{"compound": "Zn5Te2SSe2", "space_group": "P1, #1", "system": "ordered P1 structure with 50% unlike-atom pairs", "method": "DFT-r2SCAN", "energy relative to the P1 ordering with 67% unlike pairs [meV/atom]": 1.483}
{"compound": "YOH", "space_group": "F-43m, #216", "system": "lattice fixed to that of LaOH", "method": "HSEsol", "calculated band-gap energy [eV]": 4.48, "measured": "YOH (fcc): optical gap = 3.6 eV (film, direct allowed transitions, approximate value)"}
{"compound": "InRu4Zr5", "space_group": "P4/mmm, #123", "system": "under uniaxial strain of +1.2% in the [100] direction", "method": "DFT-r2SCAN", "remark": "doubtful", "near-Fermi-level density of states (DOS, window half-width ≈ 0.2 eV) [states/eV per atom]": 0.312}
{"compound": "C18H10Cl2P2", "space_group": "P2_1/c, #14", "method": "DFT (LDA)", "electron band mass [m_0]": 3.06}
{"compound": "γ-selenium dioxide", "system": "[001], [100] shear strain component = +1.8%", "method": "rev-vdW-DF2", "hole eff. mass (directional harmonic avg.) [m_0]": 2.769, "strain energy [meV/atom]": 0.105, "shear stress [GPa]": 0.134}
{"compound": "Mg5HgSSe5", "space_group": "R3", "method": "PET-MAD-S 1.6 (machine-learned potential)", "Voigt–Reuss–Hill shear modulus [GPa]": 16.75, "VRH Young's modulus [GPa]": 45.03, "elastic stiffness coefficient c11 [GPa]": 72.16, "elastic stiffness coefficient c12 [GPa]": 38.89, "elastic stiffness coefficient c13 [GPa]": 33.27, "elastic stiffness coefficient c33 [GPa]": 79.34}
{"compound": "Pb2Zr3HfAs2", "space_group": "P3m1, #156", "method": "HSEsol", "calculated band-gap energy [eV]": 0.00}
{"compound": "ZrAl2BaO6", "space_group": "P4/mmm, #123", "method": "AM05", "cell volume per atom [Å³ per atom]": 10.4}
{"compound": "InAl4PSb4", "space_group": "I-4", "system": "at 1 GPa", "method": "DFT-PBEsol", "cell volume per atom [Å³ per atom]": 27.4}
{"compound": "Rb2KCrI6", "space_group": "P-3m1", "method": "DFT-HSE06", "largest single-site spin moment (m_max) [μ_B]": 3.234}
{"compound": "YMg4La3", "space_group": "P4/mmm, #123", "method": "HSEsol", "near-Fermi-level density of states (DOS, window half-width ≈ 0.2 eV) [states/eV per atom]": 0.874}
{"compound": "Mg3La2O6", "space_group": "R3m", "method": "GW (G0W0 from HSE06)", "calculated minimum direct band gap [eV]": 3.026}